Simulation summary

r2SCAN gives TaTiW2 (P4/mmm, no. 123) an elastic Debye temperature of 273.6 K. PBEsol gives ordered Cd0.5Zn0.5Te (P3m1, no. 156) an elastic Debye temperature of 184.7 K. PBEsol gives aluminum thiophosphate (I-4, no. 82) an elastic Debye temperature of 311.0 K. PBEsol predicts that ZrTiN2 (R-3m) has an elastic Debye temperature of 766.5 K. PBEsol predicts that ordered Ta0.5Nb0.5W (P4/mmm, no. 123) has an elastic Debye temperature of 300.0 K. PBEsol predicts that minrecordite C2CaO6Zn has an elastic Debye temperature of 514.1 K. PBEsol gives gamma-titanium aluminide (P = 6 GPa) an elastic Debye temperature of 577.9 K. Experimentally, Tc (A3, P63/mmc) has a Debye temperature of 411 K. PBEsol predicts that fcc technetium has an elastic Debye temperature of 491.6 K. PBEsol predicts that Pt2TeS (Fmmm) has an elastic Debye temperature of 156.2 K. LDA predicts that AlCuIr2 (P4/mmm, no. 123) has an elastic Debye temperature of 383.3 K. r2SCAN predicts that MoNbV (I4mm, no. 107) has an elastic Debye temperature of 225.1 K. PET-OMAD-S (machine-learned potential) predicts that KNa3Cl4 (Pm-3m) has an elastic Debye temperature of 284.0 K.